We ran r2SCAN on a nanosheet of GaS and found that its electron affinity is 3.7 eV.
When the (10-10) surface of Al5GaN6 (P31m) (9.4 Å film) is calculated with HSE06@PBE, the electron affinity is 2.7 eV.
We ran PBE+D3(BJ) on a (010) slab of ordered In0.5Al0.5BSb2 (Cm, #8) (10.1 Å thick film) and found that its electron affinity is 4.4 eV.
We ran HSE06@PBE on a (001) slab of alpha-PbO2-type GeO2 (4.8 Å thick film) and found that its electron affinity is 4.3 eV.
We ran PBEsol on a (001) slab of α-NaVO3 (8.3 Å thick film) and found that its electron affinity is 4.2 eV.
We ran PBEsol on the (11-20) surface of GaAlN2 (P3m1) (7.9 Å film) and found that its electron affinity is 3.6 eV.
When a (110) surface slab of InAs (film thickness ~9 Å) is calculated with PBE+D4, the electron affinity is 4.0 eV.
When a (110) slab of YAl2N3 (Cmc21, #36) (10.0 Å thick film) is calculated with HSE06@PBE, the electron affinity is 1.5 eV.
We ran PBE on a (010) slab of CdAs (Pbca, #61) (11.7 Å thick film) and found that its electron affinity is 4.1 eV.
When a (11-20) slab of ordered Ga0.5Al0.5As0.5Sb0.5 (P3m1, #156) (4.2 Å thick film) is calculated with PBE, the electron affinity is 3.8 eV.
We ran PBEsol on a (110) film of CdGeAs2 (about 8 Å thick (on the ordered crystal's own axes), with Bi for the outermost As) and found that its electron affinity is 4.1 eV.
When a nanosheet of ordered SbSBr0.5I0.5 (Pmn21, #31) (1-layer slab) is calculated with PBEsol+D3, the electron affinity is 4.0 eV.
We ran r2SCAN+rVV10 on a nanosheet of HfPt3S3Se5 (Pm, #6) (thickness of 2 layers) (remark: doubtful) and found that its electron affinity is 5.0 eV.
We ran rev-vdW-DF2 on a (110) slab of ordered Sn0.5Ge0.5 (F-43m, #216) (8.8 Å thick hydrogen-passivated film) and found that its electron affinity is 4.2 eV.
We ran r2SCAN+rVV10 on a nanosheet of 1T-SnSSe (thickness of 4 layers) (remark: doubtful) and found that its electron affinity is 6.0 eV.
We ran WC on the (010) surface of In3GaN4 (Cm) (8.6 Å film) and found that its electron affinity is 4.9 eV.